Within optB88-vdW//rev-vdW-DF2, the reaction Ru(EtCp)(dmpd)* → Ru(cyclo[C(CHCH3)CHCHCHCH])(dmpd)* + H* on Ru(0001) precovered with 1.3 (EtCp) per nm² (1.59 nm² cell, dmpd: 2,4-dimethylpentadienyl) (remark: the same calculation in rev-vdW-DF2 missed its lab check on clean surfaces' barriers; any barrier to entering the layer is left out) is found to have an apparent activation energy relative to the gas-phase reactant of -0.73 eV.

CO_ads → C_ads + O_ads on Mo(110) (O precoverage 10.7 nm⁻²) (cell cross-section 1.12 nm^2) was studied in rev-vdW-DF2 (remark: this method missed its lab check on clean surfaces' barriers; the layer has a lower arrangement that the search missed; the layer rearranges into a higher form than its reference, and a lower one may exist; any barrier to entering the layer is left out), where its apparent activation energy relative to the gas-phase reactant equals -0.59 eV.

Within RPBE//rev-vdW-DF2, (CH3)2NNH2* dissociation into N(CH3)2* and NH2* on F-precovered Ir(111) (9.7 F/nm²) (cell cross-section 1.03 nm^2) (remark: the barrier may be too low, as DFT didn't follow the whole path; any barrier to entering the layer is left out) is found to have an apparent activation energy relative to the gas-phase reactant of -1.30 eV.

Within r2SCAN+rVV10//rev-vdW-DF2, the reaction Ni(iPr-amd)2* → Ni(CH3CH(CH2)NC(CH3)NCH(CH3)CH3)(iPr-amd)* + H* on Al/Ni-terminated NiAl(110) precovered with 21.9 Ni per nm² (1.64 nm² cell, iPr-amd: N,N'-diisopropylacetamidinate) (remark: the same calculation in rev-vdW-DF2 missed its lab check on clean surfaces' barriers; the barrier may be far too high, as the path may not begin at the reactant's lowest pose; may include the slab's own magnetism) is found to have an apparent activation energy relative to the gas-phase reactant of -3.16 eV.

Within optB88-vdW//rev-vdW-DF2, the surface reaction O2(ad) → 2 O(ad) on Rh(111) with coadsorbed CO (6.0 nm⁻²) (cell cross-section 1.01 nm^2) (remark: the same calculation in rev-vdW-DF2 missed its lab check on clean surfaces' barriers; any barrier to entering the layer is left out) is found to have an apparent activation energy relative to the gas-phase reactant of -1.44 eV.

the reaction Al(iPr-amd)Cl2* → AlCl2* + iPr-amd* on Al/Co-terminated CoAl(110) (iPr-amd: N,N'-diisopropylacetamidinate) was studied in rev-vdW-DF2 (remark: this method missed its lab check), where its apparent activation energy relative to the gas-phase reactant equals -1.52 eV.

Within optB88-vdW//rev-vdW-DF2, the reaction C2H4* → CH2CH* + H* on Al/Sc-terminated Al3Sc(111) precovered with 13.8 N per nm² (1.16 nm² cell) (remark: the same calculation in rev-vdW-DF2 missed its lab check on clean surfaces' barriers; the layer has a lower arrangement that the search missed; the barrier may be too high, as the path starts above the reactants' lowest state; the surface itself rearranges; counts from the reactant's rearranged layer; the top may be too high, as its layer is in a higher form than the reactant's; the layer is metastable) is found to have an apparent activation energy relative to the gas-phase reactant of 0.44 eV and a ΔE_a,app (covered − clean), with gas-phase reference states of 0.37 eV.

Within RPBE//rev-vdW-DF2, the reaction C2H6* → 2 CH3* on N/Ti-terminated TiN(100) is found to have an apparent activation energy relative to the gas-phase reactant of 3.37 eV.

the reaction Cu(hfac)2* → Cu(hfac)* + hfac* on Al-terminated θ-CuAl2(001) precovered with 15.9 Al per nm² (1.83 nm² cell, hfac: hexafluoroacetylacetonate) was studied in optB88-vdW//rev-vdW-DF2 (remark: the same calculation in rev-vdW-DF2 missed its lab check on clean surfaces' barriers), where its apparent activation energy relative to the gas-phase reactant equals -4.94 eV.

the reaction SiBr2I2* → SiBrI2* + Br* on Si-terminated TaSi2(10-12) was studied in RPBE//rev-vdW-DF2 (remark: the path may rise further; only an estimate, as no saddle converged; further bonds break past the saddle), where its apparent activation energy relative to the gas-phase reactant equals 0.68 eV.

SiF3N(CH3)2(ads) → N(CH3)2(ads) + SiF3(ads) on Si-terminated t-MoSi2(112) was studied in RPBE//rev-vdW-DF2, where its apparent activation energy relative to the gas-phase reactant equals 0.98 eV.

Within rev-vdW-DF2, I transfer from adsorbed SiI3N(C(CH3)(NCH(CH3)2))(CH(CH3)2) to the Co/Si-terminated CoSi(100) surface (forming SiI2N(C(CH3)(NCH(CH3)2))(CH(CH3)2)* and I*) (remark: this method missed its lab check; only an estimate, as no saddle converged) is found to have an apparent activation energy relative to the gas-phase reactant of -2.39 eV.

Within RPBE//rev-vdW-DF2, Si3H8* ⟶ SiH3SiHSiH3* + H* at the Si-terminated (011) facet of RhSi (MnP structure type, lattice constants b < a < c) (remark: it probably has a faster way to split) is found to have an apparent activation energy relative to the gas-phase reactant of 0.69 eV.

Within r2SCAN+rVV10//rev-vdW-DF2, the splitting of Si2H6* into 2 SiH3* on the silicon-terminated (210) plane of TiSi (b the shortest axis, a the longest) (remark: the same calculation in rev-vdW-DF2 missed its lab check) is found to have an apparent activation energy relative to the gas-phase reactant of -1.40 eV.

the SiClF3* → SiClF2* + F* step on the Si-terminated PtSi(011) slab (axes b < a < c) was studied in RPBE//rev-vdW-DF2, where its apparent activation energy relative to the gas-phase reactant equals 1.20 eV.

Al(CH3)Cl2* dissociation to Al(CH3)Cl* + Cl* at the (0001) surface of cobalt was studied in RPBE//rev-vdW-DF2 (remark: an earlier saddle may be higher; a reactant or product has no intact minimum; further bonds break past the saddle), where its apparent activation energy relative to the gas-phase reactant equals -0.49 eV.